Eu2CuAu3Si4 in C222 / PET-OMat-S (machine-learned potential) (remark: without LO-TO splitting) / ω_max(Γ): 422 1/cm
In5CN4 in I4/m / GAM / calculated E_gap: 0.00 eV
Sn₂HfBr₈ in C2/m, monoclinic / HSE06+BSE / E_b^exc of the direct-exciton ground state: 0.546 eV / first bright exciton energy E_X: 2.630 eV / n at 589 nm including e–h interaction: 2.705
MgWMn2B4 in Pmmm / HSE06 hybrid DFT / N(E) within ~0.2 eV of E_F: 0.242 states/eV per atom / arithmetic mean of the Voigt and Reuss shear moduli: 148.2 GPa / E_Hill: 357.2 GPa / Poisson's ratio (Voigt–Reuss–Hill average): 0.206 / longitudinal sound speed in the polycrystalline material: 7.108 km s⁻¹ / transverse acoustic velocity v_T in polycrystalline form: 4.327 km s⁻¹